## Li$_2$SrSbH (Cmcm)
HSE06 results
calculated least direct gap: 1.75 eV
calculated band gap with spin-orbit coupling: 1.47 eV
calculated least direct gap with spin-orbit coupling: 1.63 eV

## TlZnAsO$_4$ (P2$_1$)
r2SCAN results
electron mass (at 7° from the normal to the ab plane): 2.0 m_e
electron mass (across that direction): 0.67 m_e

## C15 NaPt$_2$
r2SCAN results
calculated band gap: 0.00 eV

## Co$_3$NiAs$_{12}$ (R$\bar{3}$)
r2SCAN results
magnetisation: 0.026 T
spin polarisation at Fermi level: 21 %